Simulation summary

- Ni (Fm-3m), NSP calculation: GGA-PBE (remark: doubtful: it includes the strain energy of another functional's geometry) E − E(FM start) 57.85 meV per Ni atom
- Pt3Ni4 (Cm), NSP calculation: LDA (remark: doubtful: it includes the strain energy of another functional's geometry) E − E(FM start) 18.91 meV per Ni atom
- wolframite NiWO4, NSP calculation: GGA-PBEsol E − E(FM start) 427.9 meV per Ni atom
- BaNi2PAs (P4mm), NSP calculation: WC (remark: doubtful: it includes the strain energy of another functional's geometry) E − E(FM start) 4.53 meV per Ni atom